Crystal  Symmetry  Case  Theory  Remark  Result
(CH$_3$)$_3$CNH$_2$* dissociation to CH$_3$C(CH$_2$)(CH$_3$)NH$_2$* + H* on F/Mo(110) with 10.7 F atoms/nm²  -  1.12 nm² cell  r2SCAN+rVV10//rev-vdW-DF2  the same calculation in rev-vdW-DF2 missed its lab check on clean surfaces' barriers; the layer has a lower arrangement that the search missed; the layer rearranges into a higher form than its reference, and a lower one may exist  coverage-induced shift of the transition-state energy from its clean-surface value, both relative to the gas phase 0.03 eV
bilayer of ZrSSe (Se-Zr-S from the bottom) on ZrSSe (S-Zr-Se from the bottom) in AbC BcA stacking  -  sites lettered from the bottom, anions in capitals  LDA  not checked against measurements  calculated band gap 0.3 eV
amorphous InGaZnO$_4$ with 6.9×10¹⁴ OH/cm²  -  reaction O-WCl4* + H2O → O-WCl3(OH)* + HCl (co-reactant's ligand exchange; following O-H* + WCl5 → O-WCl4* + HCl; the grafted W is bonded to one O and one OH of the surface), 1.16 nm² cell  rev-vdW-DF2//r2SCAN+rVV10  r2SCAN+rVV10 missed its lab check on barriers; a higher saddle may lie on the way; a lower path may exist; charge probably enters the slab's conduction band, so it's sensitive to the k-mesh and method; one patch of a glass that a learned potential made; other bonds change too; the barrier may be largely the molecule's release from another site; the reference surface relaxed to a lower form; the starting fragment isn't quite the equation's  ΔE‡_overall, largest rise from any state to a subsequent one, desorption step included 1.27 eV
iron on the nitrogen site in freestanding monolayer h-BN  -  -  rev-vdW-DF2  depends on the cell's size; not checked against measurements  formation energy when neutral (from bcc Fe and N2 gas) 8.33 eV
activated complex of the insertion AlF$_3$(g) + SiHCl(g) → Al(SiHClF)F$_2$(g)  -  singlet path  ωB97X-D3(BJ)  -  imaginary frequency ν‡ (absolute value) 44 cm⁻¹; q$_{Hirshfeld}$ (first reactant fragment) -0.37 e
wurtzite gallium mononitride  -  substitutional F impurity at the N site adjacent to a substitutional Fe impurity at the Ga site, charge +1, spin 2, about Cs symmetry, nucleus: F with 3 Ga at 2.09 to 2.14 Å, part of the defect, 2.68 Å from the atom with the most spin  HSE06  in a test radical the isotropic part was over 25% off the all-electron value  a$_{iso}$(¹⁹F) -26.4 MHz; ¹⁹F axial hyperfine parameter (A∥ − a$_{iso}$)/2 2.13 MHz
YF$_3$(010) slab with one more YF$_3$ unit  -  reaction Y* + 3 F* + Al(CH3)3(g) → YF2(CH3)(g) + AlF(CH3)2(g) at the added Y atom (originally bonded to 6 F), 1.66 nm² cell  RPBE//r2SCAN+rVV10  r2SCAN+rVV10 missed its lab check on which materials etch  overall reaction energy per atom removed 2.50 eV
the reaction cyclo[CH2CH2CH2CH2CH]* → cyclo[CH2CH2CH2CHCH]* + H* on Rh(100)  -  -  harmonic transition-state theory on rev-vdW-DF2  this method missed its lab check on barriers  log10 of the rate constant of the forward reaction in s⁻¹ at 200 °C 11.4; log10 of the rate constant of the forward reaction in s⁻¹ at 300 °C 11.6; log10 of the rate constant of the forward reaction in s⁻¹ at 400 °C 11.8; log10 of the reverse rate coefficient in s⁻¹ per surface site at 300 °C, for unit coverages of the reacting species 6.4
α-cristobalite SiO$_2$(101) with a single-silanol density of 4.9 nm⁻²  -  band of the bend of OH bonded to Si (mixed with the Si-O stretch of OH bonded to Si; motion of the slab's own bonds; the higher in wavenumber of 2 such; one mode per cell) at the reacting site after the step O-HfCl3* + H2O2 → O-HfCl2(OOH)* + HCl (earlier: HfCl4 binds at O-H and loses Cl as HCl), 1.6 nm² cell  rev-vdW-DF2  not checked against measurements; the product may have lower forms  integrated IR absorption intensity per cell, polarised along the surface normal 5.1 km/mol
adsorbed Fe monomer at a type-B step (triangular microfacet) on Ir(111)  -  -  RPBE  the same calculation in r2SCAN+rVV10 missed its lab check on barriers  terrace migration energy for hopping, upper terrace 0.240 eV; step-edge diffusion barrier (hopping along the step's foot) 0.521 eV; downhill hopping barrier across the step, from the upper edge 0.391 eV; E$_{ES}$ (hopping), descent saddle relative to terrace saddle 0.194 eV; E$_a$ for step descent by exchange (initial state at the upper step edge) 0.758 eV; step-edge (Ehrlich–Schwoebel) barrier for interlayer exchange, descent saddle minus terrace saddle 0.561 eV
α-aluminum(III) oxide  R$\bar{3}$c  substitutional Ga impurity at the Al site adjacent to a substitutional Hf impurity at the Al site, charge 0, spin 1/2, about C3 symmetry  HSE06  this charge is never the stable one  net unpaired spin on all aluminum atoms combined 0.02 electrons; net unpaired spin on all gallium atoms combined 0.33 electrons; net unpaired spin on all hafnium atoms combined 0.22 electrons; net unpaired spin on all oxygen atoms combined 0.43 electrons
gaseous IrOBr2  -  name: dibromooxoiridium  G0W0@ωB97X-D3(BJ)//ωB97X-D3(BJ)  not checked against measurements  electron binding energy of occupied level 7, numbered downward from the highest with degenerate levels taken together 11.7 eV; electron binding energy of occupied level 8, numbered downward from the highest with degenerate levels taken together 12.0 eV; electron binding energy of occupied level 9, numbered downward from the highest with degenerate levels taken together 12.0 eV; electron binding energy of occupied level 10, numbered downward from the highest with degenerate levels taken together 12.6 eV; electron binding energy of occupied level 11, numbered downward from the highest with degenerate levels taken together 12.7 eV; electron binding energy of occupied level 12, numbered downward from the highest with degenerate levels taken together 14.1 eV
cubic AlN (aluminium nitride)  F$\bar{4}$3m  in shear on (111) along [-1-12], other stresses relaxed  r2SCAN  past the first instability in r2SCAN  ε$_⊥$ (normal to the slip plane) at shear strain γ = 21% 1.3 %; ε$_⊥$ (normal to the slip plane) at shear strain γ = 24.5% 2.0 %; ε$_⊥$ (normal to the slip plane) at shear strain γ = 28% 2.6 %; ε$_⊥$ (normal to the slip plane) at shear strain γ = 31.5% 3.3 %; ε$_⊥$ (normal to the slip plane) at shear strain γ = 35% 3.9 %; ε$_⊥$ (normal to the slip plane) at shear strain γ = 38.5% 4.4 %
amorphous In-Zn-O with In:Zn = 5:1  -  In atom (with a share of the trapped electrons; neighbours O at 2.13, 2.15, 2.34 and 2.54 Å; nearest metal In at 2.93 Å; 1.7 Å from the defect) at an O vacancy holding one H (charge -1; as H on metal; the missing O was bonded to 3 In; nearest metals In at 1.7 Å, In at 1.9 Å, In at 2.3 Å, Zn at 3.0 Å and In at 3.8 Å)  HSE06 on r2SCAN geometries  such values missed their lab check, which had only other elements; a learned potential made the glass; it may ionize in a larger cell; metals trap two of the electrons, and in HSE06 such forms are almost never as stable as charge +1; the sign means little, as η is near 1  ¹¹⁵In quadrupolar coupling constant C_Q -326 MHz; η$_Q$ 0.88
bare monoclinic-phase HfO$_2$ (001) substrate  -  surface Hf atom (bonded to 4 O, and to 2 O of the adsorbate; 0.8 Å below the adsorbate-free surface's top heavy atom) beside intact adsorbed CoCp(CO)2, coverage 0.95 per nm²  r2SCAN ΔSCF on r2SCAN+rVV10 geometries  its lab check passed, but had no case like this; the surface is metastable, as it has a lower form; a bond of the surface opens; less sure, as electrons probably drifted into a level that the hole pulls down; less sure for a transition metal in a compound  Hf 4f7/2 relative binding energy (substrate line set to zero) -0.11 eV; final-state component of the Hf 4f7/2 CLS (referenced to the substrate line) 0.11 eV
indium monoantimonide-I  -  substitutional Nb impurity at the In site, in the growth that favours it most, with chemical potentials relative to the elements of -0.46 eV for Nb and -0.12 eV for In  r2SCAN+rVV10 with HSE06 band edges  an unsure finite-size correction; a lower state may be missing; not checked against measurements  ΔE$_f$(q = +1) with the Fermi energy at the VBM 2.20 eV
nitrided 4H-SiC/SiO$_2$ stack with (0001) and (000-1) interfaces  -  O atom (bonded to 2 Si at 1.64 to 1.65 Å with an angle of 133°; 1.5 Å from the defect's centre; 0.9 Å into the amorphous SiO2 from the interface at the Si face (0001) of 4H-SiC) at an O vacancy with added H (charge -1; 1.6 Å into the amorphous SiO2 from the interface at the Si face (0001) of 4H-SiC) in a stack  r2SCAN ΔSCF on HSE06 geometries  atoms' shifts narrowly missed their lab check; one small model of the interface; a lower structure may be missing  ΔE$_B$(O 1s) referenced to the average line position inside the a-SiO$_2$ layer without the defect -1.29 eV
4H-SiC(000-1), with one H on each top C atom, after adsorbing 8.1 H per nm²  -  reaction 1/2 H2(g) → H(surface), 0.98 nm² cell  RPBE//r2SCAN+rVV10  r2SCAN+rVV10 missed its lab check on metals; a rebuilt layer, which a real surface needn't reach; on the hexagonally stacked one of this polytype's two terraces  integral reaction energy at this coverage, averaged from zero coverage 0.23 eV; ΔE$_r$ averaged over the coverage interval starting at 6.1 nm⁻² and ending at this coverage 0.37 eV
intermediate complex in the ligand exchange WO$_2$Cl$_2$ + BBr$_3$ → WO$_2$BrCl + BBr$_2$Cl in the gas phase  -  singlet, whose only reacting bonds are the old W-Cl and the new W-Br, off the path  ωB97M-V//ωB97X-D3(BJ)  not checked against measurements  relative enthalpy at 298 K (vs. separated reactants) -99.0 kJ mol⁻¹
amorphous 1:3:2 indium-gallium-zinc oxide  -  Ga atom (bonded to 4 O; 3.27 Å from the defect) at an O vacancy with one H 2.2 Å away (charge -1; as H on metal; the missing O was bonded to 3 Ga; the metals nearest to the vacant site are Ga at 1.6 Å, Ga at 1.6 Å, Ga at 2.5 Å, Ga at 3.2 Å and Ga at 3.3 Å)  r2SCAN  not checked against measurements; a learned potential made the glass; metals trap two of the electrons, and in HSE06 such forms are almost never as stable as charge +1; without the cell's charged background, about 0.2 eV higher per unit of positive charge; with the core hole its sign may differ  initial-state Ga 1s core-level binding energy shift relative to the Ga average in the defect-free film 0.29 eV; change in the atom's initial-state Ga 1s binding energy on introducing the defect 0.04 eV
a-Al$_3$O$_3$N  -  reaction Al-O + H2 → Al-H + H-O of one molecule with one Al-O bond, at one 1.78 Å bond picked for a low product, with the attacked Al bonded to 4 O and 1 N, and the leaving O to 3 Al at angles of 131° and 134° to the bond  transition-state theory on r2SCAN+rVV10  not checked against measurements; a learned potential made the glass; other bonds change too; the search is unsure in glasses with a metal; rough, as the saddle's unstable mode wasn't resolved; the attacked bond doesn't fully break; no tunnelling or back reaction  decadic logarithm of the rate coefficient in s⁻¹ for a molecule in the site neighbouring the bond at 400 °C 5.3; log₁₀ k$_{eff}$ (effective rate per bond in s⁻¹, equilibrium with 1 bar gas, 400 °C) -7.4; decadic logarithm of the rate coefficient in s⁻¹ for a molecule in the site neighbouring the bond at 900 °C 8.3; log₁₀ k$_{eff}$ (effective rate per bond in s⁻¹, equilibrium with 1 bar gas, 900 °C) -1.6
missing O atom with 2 F atoms added, near the boundary of amorphous HfO$_2$ on amorphous Al$_2$O$_3$  -  0.1 Å into the amorphous Al2O3 from interface 1  r2SCAN  one site in one model; the defect moves or rebonds away from this site; a lower structure may be missing; includes a wider rearrangement of the stack; its depth differs with its charge; not checked against measurements  DFT reaction energy of passivation against F$_2$ molecules, E$_F$ at mid-gap in amorphous HfO$_2$ (negative values exothermic) -8.27 eV; energy of the passivation reaction with 2 HF that releases H$_2$ (negative = exothermic), E$_F$ at midgap of amorphous HfO$_2$ -2.64 eV
monoclinic zirconium(IV) oxide  P2$_1$/c  substitutional Pt impurity at the Zr site, charge +2, spin 1, about C1 symmetry, nucleus: Zr with 7 O at 2.05 to 2.28 Å, 3.72 Å from the atom with the most spin  DD-PBE0 on HSE06 geometries  hardly checked against measurements for such a metal; a lower, rearranged state exists; the isotropic part lacks core polarization  ⁹¹Zr anisotropic hyperfine coupling constant b (A∥ = a + 2b) -1.20 MHz
amorphous In-Ga-Zn oxide (In:Ga:Zn = 5:1:3)  -  O atom (of those within 4 Å) whose 1s level changes most at an O vacancy (charge +2)  r2SCAN with half a core hole  such values missed their lab check; a learned potential made the glass; some sites aren't minima in HSE06; some sites include a lasting rearrangement of the glass  O K-edge XANES onset energy shift with respect to the same atom in the defect-free host, 27-site average -0.25 eV; ΔE$_{onset}$ (O K-edge XAS, same atom with defect minus without, min over 27 sites) -0.98 eV; change in onset energy of an atom's O K-edge absorption on introducing the defect, highest of 27 sites 0.54 eV; 1σ scatter of the energy shift of the O K-edge XAS onset over 27 sites 0.40 eV; O K-edge XAS onset shift vs. the same atom without the defect (mean of the 6 sites with 2 In and 2 Zn nearest neighbors) -0.37 eV; O K-edge XAS onset shift vs. the same atom without the defect (mean of the 5 sites with 3 In and 1 Zn nearest neighbors) -0.06 eV
HfSiO4  I41/amd  Sn on Hf's site, net spin 1 μB at charge +1 and 0 μB at charge 0  HISS  -  mass-weighted lattice relaxation ΔQ between the +1 and 0 charge states 3.58 amu^½ Å; largest single-atom relaxation between charge states +1 and 0 0.34 Å
isolated slab with 2 metal-atom layers built from bulk P21/c Hf$_{0.5}$Zr$_{0.5}$O$_2$ in the (001) orientation  -  Hf and Zr in alternate planes, with 2 H2O taken up on each face per 27 Å² cell  r2SCAN+rVV10  not checked against measurements; sensitive to the arrangement of H  relative change in interlayer spacing from the bulk value for cation layers 1 and 2 (layer 1 at the face with the higher vacuum level) 1.9 %
the reaction AlH2Cl* → AlH2* + Cl* on Al/Cu-terminated η2-CuAl(001) (axes b < c < a)  -  -  RPBE//rev-vdW-DF2  -  transition-state energy relative to the adsorbed reactant 0.50 eV; apparent activation barrier, referenced to the gas-phase reactant -1.13 eV
gaseous BFBr  -  name: bromofluoroboron  binary-encounter-Bethe (BEB) theory on G0W0 levels//ωB97X-D3(BJ)  not checked against measurements  total electron impact ionisation cross-section at 10 eV 0.0462 Å²; total electron impact ionisation cross-section at 12 eV 0.222 Å²; total electron impact ionisation cross-section at 15 eV 1.09 Å²; total electron impact ionisation cross-section at 20 eV 2.57 Å²; total electron impact ionisation cross-section at 30 eV 4.73 Å²; total electron impact ionisation cross-section at 50 eV 6.46 Å²
the aqueous reaction SiHF3 + S(O)2(OH)(OOH) → H2SO4 + SiF3(OH)  -  undissociated molecules at 1 mol/L in pure water, no explicit solvent  ωB97M-V/C-PCM//B3LYP-D4  checked against only a few measurements  Δ$_r$G(25 °C) -461.7 kJ mol⁻¹
intermediate in the aqueous cleavage of the Ti-O bond of Ti(OH)3-OTi(OH)3 (a cluster model of TiO2) by NH2OH (by its O)  -  3 further explicit waters, etchant at 1 mol/L, a path on which the metal first binds the new group; at this point: with the bond whole and a new group other than water on the metal  ωB97M-V/SMD//B3LYP-D4  -  Ti-O Wiberg bond order (bond to the leaving group) 1.07; IAO-derived charge of the titanium center 1.48 e; leaving O atom charge (IAO) -0.76 e
zinc-blende GaAs  F-43m  Na on Ga's site, net spin 1 μB at charge -1 and 0 μB at charge -2  HSE06  other motions may carry the capture; from an extrapolated curve; such barriers missed their lab check, and real ones can be far lower  Marcus activation energy for electron capture by the defect in charge state -1 0.34 eV
amorphous 10:1:1 indium-gallium-zinc oxide  -  In atom (bonded to 6 O; 3.28 Å from the defect) at an O vacancy holding one H (charge +1; as H on metal; the missing O was bonded to 1 In, 1 Ga and 1 Zn; nearest metals Ga at 1.8 Å, Zn at 2.0 Å, In at 2.2 Å, In at 3.3 Å and In at 3.7 Å)  r2SCAN  not checked against measurements; a learned potential made the glass; the structure isn't a minimum in HSE06; without the cell's charged background, about 0.2 eV higher per unit of positive charge; with the core hole its sign may differ  initial-state In 1s core-level binding energy shift relative to the In average in the defect-free film -0.57 eV; change in the atom's initial-state In 1s binding energy on introducing the defect -0.01 eV